## cubic OsAl in Pm-3m, osmium-on-aluminum-site plus aluminum monovacancy pair
RPBE + transition-state theory with r2SCAN vibrations results
remark: the same calculation in r2SCAN missed its lab check on diffusion in compounds; its lowest form is Os vacancy plus 2 × Os on Al's site; a lower path may exist; uses lower magnetic states in which it wasn't relaxed
log10 of the defect's own diffusion coefficient in cm²/s at 300 °C: -28.4

## a-HfO2 (6.7 OH/nm²), reaction O-H* + Hf(NMe2)4 → O-Hf(NMe2)3* + HNMe2 (Hf(NMe2)4 = tetrakis(dimethylamido)hafnium) at a full inhibitor layer of trimethoxy(propyl)silane (bound by Si(nPr)(OMe)3 + H* → SiC5H13O2* + CH4O; 2.5 per nm²), less one molecule per cell,, lateral cell area 1.19 nm², under 10 Pa of gas
transition-state theory on rev-vdW-DF2//r2SCAN+rVV10 results
remark: not checked against measurements; from a constrained structure, not a true saddle; one patch of a glass that a learned potential made; the top may be a constrained point on the way into the layer; with estimated vibrations
log10 of the net rate per site in s⁻¹, ignoring competing reactions (150 °C): -9.9
log10 of the net rate per site in s⁻¹, ignoring competing reactions (250 °C): -9.5
log10 of the net rate per site in s⁻¹, ignoring competing reactions (350 °C): -9.2